r2SCAN+U predicts that Ba3MnSb2O6 (P-3m1) has a √⟨u_c²⟩ of Ba at 298 K of 0.085 Å, a root mean square atomic displacement (Ba, ⊥ c, 298 K) of 0.093 Å, a √⟨u_c²⟩ of Mn at 298 K of 0.081 Å, a root mean square atomic displacement (Mn, ⊥ c, 298 K) of 0.079 Å, a √⟨u_c²⟩ of Sb at 298 K of 0.074 Å and a root mean square atomic displacement (Sb, ⊥ c, 298 K) of 0.077 Å.